IGZO (space group P2/m, #10), Zn-on-Ga antisite defect (Zn_Ga), Ga and Zn ordered in rows, charge 0, spin 1/2, about Cs symmetry, nucleus: O with 1 Ga at 1.94 Å and 2 Zn at 2.07 Å, with the most spin by HSE06 => a_iso(¹⁷O) -53.1 MHz, A_dip(¹⁷O) (A∥ = A_iso + 2A_dip) -120 MHz, ¹⁷O NQCC -12.3 MHz, asymmetry parameter η 0.20, net spin within the atom's Voronoi cell 0.782 electrons, l = 0 projected spin population in the atom's PAW sphere 0.012 electrons
w-Al0.75Sc0.25N:B with B at 8.33% of cation sites, single-domain, fully relaxed Al32Sc12B4N48 supercell, one special quasi-random structure by PBEsol (remark: the same calculation in r2SCAN+rVV10 missed its lab check) => piezoelectric strain coefficient d33 17.8 pm/V, piezoelectric strain coefficient d31 -6.5 pm/V, piezoelectric strain coefficient d15 -2.8 pm/V, thin-film piezoelectric coefficient d33,f along c, substrate-clamped 10.81 pm/V